Calculated properties

## AlAuCuInTe4 in No. 82
r²SCAN+SOC results
mixing enthalpy with respect to I-42m Cu2InAlTe4 and I-42m Au2InAlTe4: -2.241 meV atom⁻¹